First-principles data

rev-vdW-DF2 predicts that SiIBr3 [R3m] has a magnetization M of 0.00 μB per atom.

r2SCAN gives CaPd2Tl [Fm-3m] a magnetization M of 0.00 μB per atom.

r2SCAN predicts that K2PdH5 [P4/mmm] has a magnetization M of 0.00 μB per atom.

r2SCAN predicts that Dy2Sc3S6 [P-31c] (remark: 4f moments left out) has a magnetization M of 0.00 μB per atom.

HSE06+D3 predicts that BrCl [P31] has a magnetization M of 0.00 μB per atom.

r²SCAN+rVV10 gives Cs2TeS3 [P21/c] a magnetization M of 0.00 μB per atom.

r2SCAN predicts that LiCa2Pt2 [Immm] has a magnetization M of 0.00 μB per atom.

r2SCAN predicts that Y2Ag [I4/mmm] has a magnetization M of 0.00 μB per atom.

r2SCAN gives CaNiGeN [P4/nmm] a magnetization M of 0.00 μB per atom.

PBEsol predicts that PdGe2 [Pnnm] has a magnetization M of 0.00 μB per atom.

r2SCAN predicts that chromium niobate [Cmmm] has a magnetization M of 0.00 μB per atom.

r²SCAN+rVV10 predicts that K2AgVO5 [P21/m] has a magnetization M of 0.00 μB per atom.

r2SCAN predicts that CsH2F3 [Imm2] has a magnetization M of 0.00 μB per atom.

r2SCAN predicts that Na2SrGeO4 [I-42m] has a magnetization M of 0.00 μB per atom.

r2SCAN gives strontium azide [I4/mmm] a magnetization M of 0.00 μB per atom.

r2SCAN predicts that NiMnN [P4/mmm] has a magnetization M of 0.00 μB per atom.